r²SCAN gives an O atom (bonded to 1 In, 1 Ga and 1 Zn at 1.83 to 2.08 Å) in a-InGaZnO (In:Ga:Zn = 1:1:4) (defect-free, melt-quenched sample 1) (remark: such values missed their lab check; a learned potential made the glass; the sign means little, as η is near 1) a ¹⁷O quadrupolar coupling constant C_Q of 4.23 MHz and a quadrupolar asymmetry of 0.91.
HSE06 on r²SCAN geometries predicts that an O atom (bonded to 1 In and 3 Zn; 3.51 Å from the defect) at an O vacancy holding one H (charge -1; as H on metal; the missing O was bonded to 1 In, 1 Ga and 2 Zn; nearest metals Zn at 1.9 Å, Ga at 1.9 Å, In at 2.2 Å, Zn at 2.3 Å and Zn at 3.4 Å) in a-InGaZnO (In:Ga:Zn = 5:1:6) (remark: such values missed their lab check; a learned potential made the glass; it may ionize in a larger cell; metals trap two of the electrons, and in HSE06 such forms are almost never as stable as charge +1) has a ¹⁷O quadrupolar coupling constant C_Q of -1.09 MHz.